When gaseous CHF2 (name: difluoromethyl radical) is calculated with binary-encounter-Bethe (BEB) theory on G0W0 levels//ωB97X-D3(BJ) (remark: not checked against measurements), the total electron-impact ionization cross section at 100 eV is 4.45 Å², the total electron-impact ionization cross section at 200 eV is 4.04 Å², the total electron-impact ionization cross section at 500 eV is 2.65 Å² and the total electron-impact ionization cross section at 1000 eV is 1.68 Å².

We ran binary-encounter-Bethe (BEB) theory on G0W0 levels//ωB97X-D3(BJ) on gaseous Li(OAc) (name: (acetato)lithium) (remark: not checked against measurements) and found that its total electron-impact ionization cross section at 100 eV is 9.82 Å², its total electron-impact ionization cross section at 200 eV is 8.11 Å², its total electron-impact ionization cross section at 500 eV is 4.92 Å² and its total electron-impact ionization cross section at 1000 eV is 3.03 Å².